interstitial C at the asymmetric 48.9° Σ51 (1 4̄ 0)/(1̄0 2̄ 7) grain boundary in bcc Mo, site ranked 104 of 123 from the most stable by a learned potential, 0.81 solute atoms per nm²
functional: r2SCAN + Landauer transport
remark: this method missed its lab check on pure metals' clean boundaries
segregation-induced change in GB specific resistance: -0.007 fΩ m²
ASR (area-specific resistance): 1.01 fΩ m²
mean probability of electron backscattering into the (1 4̄ 0) grain for incidence from that grain: 56.2 %
mean probability of electron backscattering into the (1̄0 2̄ 7) grain for incidence from that grain: 54.0 %
G/A (Landauer): 0.5446 ×10¹⁵ S/m²

O-decorated Σ13 [1̄11](431) symmetrical tilt boundary in fcc copper, substituting for Cu, 1.02 solute atoms per nm²
functional: LAK + Landauer transport
remark: the same calculation in r2SCAN missed its lab check on pure metals' clean boundaries; may not be converged
segregation-induced change in GB specific resistance: 0.14 fΩ m²
ASR (area-specific resistance): 0.287 fΩ m²
average electron reflection coefficient: 24.9 %
G/A (Landauer): 0.8678 ×10¹⁵ S/m²

hcp Ru (112̄2)[11̄00] symmetrical tilt grain boundary containing Mo, substituting for Ru, 4.23 solute atoms per nm²
functional: LAK + Landauer transport
remark: the same calculation in r2SCAN missed its lab check on pure metals' clean boundaries; may not be converged
segregation-induced change in GB specific resistance: 0.123 fΩ m²
ASR (area-specific resistance): 0.517 fΩ m²
average electron reflection coefficient: 46.6 %
G/A (Landauer): 0.9007 ×10¹⁵ S/m²

Ta substituting for Ni at the Σ5 (310)[001] symmetric tilt grain boundary in CsCl-type NiAl, 1.29 solute atoms per nm²
functional: LAK + Landauer transport
remark: the same calculation in r2SCAN missed its lab check on pure metals' clean boundaries; may not be converged
segregation-induced change in GB specific resistance: 0.415 fΩ m²
ASR (area-specific resistance): 1.01 fΩ m²
average electron reflection coefficient: 50.2 %
G/A (Landauer): 0.4968 ×10¹⁵ S/m²

tin on the Ru sublattice at the Σ3 (112)[11̄0] symmetric tilt grain boundary in RuAl with the CsCl structure, 1.15 solute atoms per nm²
functional: LAK + Landauer transport
remark: the same calculation in r2SCAN missed its lab check on pure metals' clean boundaries; may not be converged
segregation-induced change in GB specific resistance: 0.231 fΩ m²
ASR (area-specific resistance): 0.928 fΩ m²
average electron reflection coefficient: 55.9 %
G/A (Landauer): 0.6020 ×10¹⁵ S/m²

silicon at the Σ5 [001](210) symmetrical tilt grain boundary in fcc iridium, substituting for Ir, 6.05 solute atoms per nm²
functional: PBEsol + Landauer transport
remark: the same calculation in r2SCAN missed its lab check on pure metals' clean boundaries; the solute changed the boundary's structure; may not be converged
segregation-induced change in GB specific resistance: 0.462 fΩ m²
ASR (area-specific resistance): 0.910 fΩ m²
average electron reflection coefficient: 65.3 %
G/A (Landauer): 0.7176 ×10¹⁵ S/m²

scandium at the Σ5 [001](210) symmetrical tilt grain boundary in fcc rhodium, substituting for Rh, 3.1 solute atoms per nm²
functional: LAK + Landauer transport
remark: the same calculation in r2SCAN missed its lab check on pure metals' clean boundaries; may not be converged
segregation-induced change in GB specific resistance: 0.174 fΩ m²
ASR (area-specific resistance): 0.475 fΩ m²
average electron reflection coefficient: 53.0 %
G/A (Landauer): 1.114 ×10¹⁵ S/m²